First-principles data

GGA-PBEsol predicts that NaSbO2 (P4mm) (+2% biaxial strain in the (110) plane) has an energy relative to the unstrained cell of 4.084 meV/atom.
PBEsol+D3 predicts that Hg2SSe (P-4m2, No. 115) (+0.5% biaxial strain in the (001) plane) has an energy relative to the unstrained cell of 0.116 meV/atom and a mean in-plane stress, positive in tension of 0.169 GPa.